Simulation summary

rVV10 run on Mo3VS4Se4 [Imm2], W substituting for Mo (next to 4 S and 2 Se), 1 in 6 finished: substitution energy E_sub = 0.26 eV
HSE06 run on hexagonal V2CS [P6_3/mmc], magnesium-for-vanadium substitution (Mg(V)), 1-in-16 replacement finished: substitution energy E_sub = 1.10 eV
PET-OMat-S (machine-learned potential) run on tetragonal dititanium carbide [I4_1/amd], ruthenium-for-titanium substitution (Ru(Ti)), 1-in-16 replacement finished: substitution energy E_sub = 0.92 eV
r²SCAN+SOC run on Hf4GeSi [P4/mcc], Zr substituting for Hf, 1 in 16 (remark: doubtful: it includes the strain energy of another functional's geometry) finished: substitution energy E_sub = -0.09 eV
r2SCAN run on monoclinic Mg2CdTe3 [Cc], iodine-for-tellurium substitution (I(Te)) (site 1 of 3), 1-in-18 replacement (remark: doubtful) finished: substitution energy E_sub = 1.35 eV
LDA run on triclinic Ga2B2P3Sb [P1], tellurium-for-phosphorus substitution (Te(P)) (site 2 of 6), 1-in-12 replacement (remark: doubtful: it includes the strain energy of another functional's geometry) finished: substitution energy E_sub = 1.77 eV
HSE06 run on trigonal GaAl5P6 [P31m], germanium-for-phosphorus substitution (Ge(P)) (site 2 of 3), 1-in-18 replacement (remark: doubtful: it includes the strain energy of another functional's geometry) finished: substitution energy E_sub = 2.96 eV
vdW-DF3-opt2 run on tetragonal In2Al3P5 [I-4m2], sulfur-for-phosphorus substitution (S(P)) (next to 4 In), 1-in-25 replacement finished: substitution energy E_sub = 0.07 eV
mBEEF run on HfTiS4, niobium-for-hafnium substitution (Nb(Hf)) in a sheet, 1-in-6 replacement (remark: doubtful: it includes the strain energy of another functional's geometry) finished: substitution energy E_sub = 2.25 eV
MACE-MPA-0 (machine-learned potential) run on alpha′-Ag3In [Pm-3m], titanium-for-indium substitution (Ti(In)), 1-in-8 replacement finished: substitution energy E_sub = 0.85 eV
HSE06 run on monoclinic Ga3AlSeTe5 [Cm], sulfur-for-selenium substitution (S(Se)), 1-in-5 replacement (remark: doubtful: it includes the strain energy of another functional's geometry) finished: substitution energy E_sub = -0.03 eV
r²SCAN+D3(BJ)-ATM+SOC run on tetragonal Al6As5Sb [P-4m2], beryllium-for-aluminum substitution (Be(Al)) (site 3 of 3), 1-in-12 replacement (remark: doubtful: it includes the strain energy of another functional's geometry) finished: substitution energy E_sub = 0.94 eV
MACE-MPA-0 (machine-learned potential) run on rhombohedral KLi6BiO6 [R-3m], silicon-for-bismuth substitution (Si(Bi)), 1-in-4 replacement finished: substitution energy E_sub = -2.62 eV
PBEsol run on trigonal TaMoSi2C4 [P3m1], gallium-for-molybdenum substitution (Ga(Mo)), 1-in-4 replacement finished: substitution energy E_sub = 0.58 eV
PBEsol run on c-hafnium(IV) nitride, lutetium-for-hafnium substitution (Lu(Hf)), 1-in-24 replacement finished: substitution energy E_sub = 1.23 eV
PBEsol run on cubic NaPt3O4 [Pm-3n], nitrogen-for-oxygen substitution (N(O)), 1-in-16 replacement finished: substitution energy E_sub = 2.18 eV
HSE06 run on MgCd3Hg3S7 [P1], Al substituting for Hg (site 1 of 3), 1 in 6 finished: substitution energy E_sub = -1.31 eV
SCAN+rVV10 run on SnMoSe4, bromine-for-selenium substitution (Br(Se)) (next to 2 Mo and 1 Sn) in a sheet, 1-in-24 replacement (remark: doubtful: it includes the strain energy of another functional's geometry) finished: substitution energy E_sub = -0.67 eV
MS-B86bl run on chalcopyrite magnesium silicon arsenide [I-42d], antimony-for-magnesium substitution (Sb(Mg)), 1-in-16 replacement (remark: doubtful: it includes the strain energy of another functional's geometry) finished: substitution energy E_sub = 3.14 eV
r²SCAN+D3(BJ) run on triclinic BiN9 [P-1], oxygen-for-nitrogen substitution (O(N)) (site 1 of 9), 1-in-36 replacement finished: substitution energy E_sub = -0.19 eV
HSE06 run on trigonal ThPbI6 [P-31c], chlorine-for-iodine substitution (Cl(I)), 1-in-24 replacement (remark: doubtful: it includes the strain energy of another functional's geometry) finished: substitution energy E_sub = -0.88 eV
OFR2 run on ScSbNi2O6 [R3], V substituting for Ni (site 2 of 2), 1 in 8 (remark: doubtful: it includes the strain energy of another functional's geometry) finished: substitution energy E_sub = -2.26 eV
r2SCAN run on tetragonal Rh4ZnGe2 [P4/mmm], indium-for-zinc substitution (In(Zn)), 1-in-4 replacement finished: substitution energy E_sub = 1.09 eV
r2SCAN run on tetragonal AgHg2AlTe4 [I-42m], zinc-for-mercury substitution (Zn(Hg)), 1-in-8 replacement finished: substitution energy E_sub = -0.69 eV
PBEsol run on hexagonal Ti2PtPdGa2 [P-6m2], lead-for-gallium substitution (Pb(Ga)) (next to 3 Pd, 2 Pt and 6 Ti), 1-in-12 replacement finished: substitution energy E_sub = 1.62 eV
r²SCAN+rVV10 run on tetradymite-type Sb2SeTe2, gallium-for-antimony substitution (Ga(Sb)), 1-in-14 replacement (remark: doubtful: it includes the strain energy of another functional's geometry) finished: substitution energy E_sub = -0.17 eV
r²SCAN+rVV10 run on trigonal In6N2P3As [P3m1], germanium-for-phosphorus substitution (Ge(P)) (site 1 of 3), 1-in-9 replacement finished: substitution energy E_sub = 1.60 eV
HSE06 run on cubic ScCu4In [F-43m], zinc-for-copper substitution (Zn(Cu)), 1-in-16 replacement finished: substitution energy E_sub = 0.24 eV
r2SCAN run on orthorhombic Cd3ZnO4 [Pmn2_1], antimony-for-zinc substitution (Sb(Zn)), 1-in-4 replacement (remark: doubtful: it includes the strain energy of another functional's geometry) finished: substitution energy E_sub = 1.36 eV
SevenNet-0 (machine-learned potential) run on rhombohedral RbErO2 [R-3m], zirconium-for-erbium substitution (Zr(Er)), 1-in-7 replacement finished: substitution energy E_sub = 0.28 eV
r²SCAN+rVV10 run on orthorhombic InGa3Al2N6 [Pmm2], carbon-for-nitrogen substitution (C(N)) (site 2 of 4), 1-in-12 replacement (remark: doubtful: it includes the strain energy of another functional's geometry) finished: substitution energy E_sub = 4.07 eV
HSE06 run on triclinic Cu4In3AlSe8 [P1], tin-for-indium substitution (Sn(In)) (site 3 of 3), 1-in-6 replacement (remark: doubtful) finished: substitution energy E_sub = 1.63 eV